Calculated properties

Within PET-OMAD-S (machine-learned potential), ZrHfMo in P3m1, trigonal is found to have a bulk elastic modulus of 123 GPa.